| Crystal | Space group | System | Method | Remark | Result | lab value |
|---|---|---|---|---|---|---|
| Sc4RhInGa2(11-20) surface | R-3m, no. 166 | film 9.5 angstroms in thickness | r2SCAN+rVV10+SOC | - | density of electronic states g(E) within roughly 0.2 eV on either side of the Fermi level 0.680 states/eV per atom | - |
| Ni4Si | I4/m | (110) surface, 11.5 Å film | r2SCAN+rVV10 | - | surface formation energy 3.02 J/m2 | - |
| CaPdCuZn(11-20) surface | R3m, no. 160 | film 4.3 angstroms in thickness | r2SCAN+D3(BJ) | - | density of electronic states g(E) within roughly 0.2 eV on either side of the Fermi level 0.383 states/eV per atom | - |
| TiMnSb(11-20) surface | P63/mmc, no. 194 | film 4.5 angstroms in thickness | DFT-LDA | doubtful: it includes the strain energy of another functional's geometry | surface formation energy 1.12 J/m2 | - |
| LaH2Cl | - | neutral vacancy on the La sublattice (VLa) in a sheet, cell size N_atoms = 72 | HSE | doubtful: the cell's symmetry or starting geometry may have kept it from a lower structure | CBM depth below vacuum 4.59 eV | - |
| cadmium iodide | R-3m, no. 166 | - | DFT-LDA | - | average electron effective mass 0.56 m_e | - |
| MgCu2SiS4 | I-42m, no. 121 | - | PET-OMAD-S (machine-learned potential) | without LO-TO splitting | highest phonon wavenumber at q = 0 (without LO–TO splitting) 501 1/cm | - |
| TiCo3Al2 | P4/mmm | - | GGA-PBEsol | - | calculated band-gap energy 0.00 eV | - |
| Ba5Nb4O15 | P-3m1 | Zr substituting for Nb (3-fold site), 1 in 4 | GGA-PBEsol | - | substitution energy E_sub 1.39 eV | - |
| Nb2CuAl3 | P63/mmc, no. 194 | - | r²SCAN | - | formation energy per atom -0.49 eV atom⁻¹ | - |
| Ruddlesden–Popper bilayer strontium ruthenate | Ccce, no. 68 | Sb substituting for Ru (SbRu), substitution level 1/8 | HSE12s | - | net spin magnetization integrated over the cell 13 Bohr magnetons; highest spin moment of any atom 1.328 Bohr magnetons | - |
| BeCdSn2As4 | I-42m, no. 121 | Mg substituting for Be (MgBe), substitution level 1/5 | mBEEF | doubtful: it includes the strain energy of another functional's geometry | substitution energy E_sub -0.35 eV | - |
| Ba2Mg17 | R-3m | neutral Mg vacancy (12-fold site), 38-atom cell, Ba-rich | GGA-PBEsol | - | ΔEf 0.97 eV | - |
| CaMgF4 | - | (001)-oriented slab, approximately 8 Å thick, indexed in the unit cell of the ordered structure | HSE | - | CBM depth below vacuum 1.03 eV | - |
| TiTa2W3 | P4/mmm, no. 123 | Mo substituting for Ta (MoTa), substitution level 1/8 | GGA-PBEsol | - | density of electronic states g(E) within roughly 0.4 eV on either side of the Fermi level 0.966 states/eV per atom | - |
| BaSr2Zn | C2/m, no. 12 | neutral vacancy on the Ba sublattice (VBa), 32 atoms per supercell, pure elements as reference | r²SCAN | - | ΔEf 1.64 eV | - |
| ordered NbAs0.25P0.75 | Cm, no. 8 | neutral antisite As on the P sublattice (AsP) (site 5 of 6), cell size N_atoms = 32 | r²SCAN | - | density of electronic states g(E) within roughly 0.4 eV on either side of the Fermi level 0.242 states/eV per atom | - |
| Li3AcAs2 | C2/m, no. 12 | - | PET-OMat-S (machine-learned potential) | - | volume 20.6 Å3/atom | - |
| NiPdF10 | P-1, no. 2 | - | HSE06+D3(BJ) | - | magnetic moment 0.17 μB/atom | - |
| AgGa2Se4 | I-4, no. 82 | Ge substituting for Ga (GeGa) (site 1 of 2), substitution level 1/10 | GGA-PBEsol | - | substitution energy E_sub 0.12 eV | - |
| Ti3Ni2 | P4/mmm, no. 123 | - | mBEEF | - | calculated band-gap energy 0.00 eV | - |
| Sr3Pd | Cmcm, no. 63 | neutral interstitial O (O_i), cell size N_atoms = 24 | r²SCAN | - | density of electronic states g(E) within roughly 0.4 eV on either side of the Fermi level 0.614 states/eV per atom | - |
| IrNi5Zn4 | P4/mmm | - | GGA-PBEsol | - | density of electronic states g(E) within roughly 0.2 eV on either side of the Fermi level 0.610 states/eV per atom | - |
| beta-Si3N4 | P63/m | Nb substituting for Si, 1 in 18 | DSH | doubtful | calculated widest gap in the density of states around EF 3.305 eV | undoped Si3N4 (amorphous): band gap 5.0 eV (298 K) |